{"compound": "CaRhZnSi2", "space_group": "I-4m2", "method": "DFT-r2SCAN", "number of 4d electrons per rhodium atom in filled states": 8.6, "band center ε_4d − E_F of occupied Rh states [eV]": -2.83, "number of 3d electrons per zinc atom in filled states": 9.9, "band center ε_3d − E_F of occupied Zn states [eV]": -7.83, "number of 3p electrons per silicon atom in filled states": 3.4, "band center ε_3p − E_F of occupied Si states [eV]": -3.41}
{"compound": "triclinic FeGa2SnO6", "space_group": "#1", "method": "r²SCAN+U", "electron mass 6° off the ab-plane normal [m_0]": 0.26, "electron effective mass perpendicular to that direction [m_0]": 0.25}
{"compound": "tetragonal Y2Ni4InSi3", "space_group": "#115", "method": "DFT-r2SCAN", "worst-axis ρ_0λ [×10⁻¹⁶ Ω m²]": 19.6}
{"compound": "monoclinic La2MgFeO6", "space_group": "#12", "method": "r²SCAN+U", "B_0 [GPa]": 150}
{"compound": "orthorhombic Pr2ThS5", "space_group": "#62", "method": "DFT-r2SCAN", "m_e* along b [m_0]": 0.55, "electron effective mass along [100] [m_0]": 0.61, "effective electron mass in the c direction [m_0]": 1.0}
{"compound": "Sr2Au5Si3", "space_group": "Ibam", "method": "DFT-r2SCAN", "reflectivity at 450 nm [%]": 56, "reflectivity at 550 nm [%]": 61, "reflectivity at 633 nm [%]": 62, "reflectivity at 650 nm [%]": 62}
{"compound": "Y3RuGa", "space_group": "Fmmm", "method": "DFT-r2SCAN", "second-order elastic constant C44 [GPa]": 7.6, "second-order elastic constant C55 [GPa]": 24.7, "second-order elastic constant C66 [GPa]": 12.6}
{"compound": "orthorhombic EuNi2P4", "space_group": "#70", "system": "Mössbauer hyperfine parameters of 151Eu", "method": "DFT-r2SCAN", "Eu Mössbauer shift δ (w.r.t. EuF3) [mm/s]": -10.4, "Mössbauer quadrupole coupling of europium [mm/s]": 8.21, "europium electric field gradient (V_zz) [×10²¹ V/m²]": 6.53, "EFG asymmetry (Eu)": 0.77}
{"compound": "Rb4Al2S5", "space_group": "Pna21", "method": "r²SCAN+rVV10", "average net Bader charge per Rb atom [e]": 0.81, "average net Bader charge per Al atom [e]": 2.34, "average net Bader charge per S atom [e]": -1.59}
{"compound": "hexagonal Mg4RuIrSi2", "space_group": "#187", "method": "DFT-r2SCAN", "worst-axis ρ_0λ [×10⁻¹⁶ Ω m²]": 45.1}
{"compound": "orthorhombic LaCu3Ga2", "space_group": "#65", "method": "DFT-r2SCAN", "calculated band gap [eV]": 0.0}
{"compound": "rhombohedral Dy2PtAl6Si4", "space_group": "#166", "method": "DFT-r2SCAN", "second-order elastic constant C11 [GPa]": 174, "second-order elastic constant C12 [GPa]": 63.4, "second-order elastic constant C13 [GPa]": 52.0, "second-order elastic constant C33 [GPa]": 159, "second-order elastic constant C44 [GPa]": 56.3, "second-order elastic constant C14 [GPa]": 12.8}
{"compound": "ScCu4Al", "space_group": "F-43m", "method": "DFT-r2SCAN", "CIE 1976 lightness": 87, "a*": 1, "color parameter b*": 8, "metric chroma C*_ab": 8}
{"compound": "tetragonal LiCeOSe", "space_group": "#129", "method": "DFT-r2SCAN", "average net Bader charge per Li atom [e]": 0.87, "average net Bader charge per Ce atom [e]": 2.03, "average net Bader charge per O atom [e]": -1.33, "average net Bader charge per Se atom [e]": -1.57}
{"compound": "trigonal K3ErSb2O6", "space_group": "#164", "method": "DFT-r2SCAN", "⟨V_Bader⟩(K) [Å^3]": 19.2, "⟨V_Bader⟩(Er) [Å^3]": 12.6, "⟨V_Bader⟩(Sb) [Å^3]": 26.1, "⟨V_Bader⟩(O) [Å^3]": 16.5}
{"compound": "triclinic NiGa2Se4", "space_group": "#1", "method": "DFT-r2SCAN", "energy above hull (E_hull) [meV atom⁻¹]": 49, "cohesive energy [eV per atom]": 3.49, "calculated density [g/cm³]": 5.13}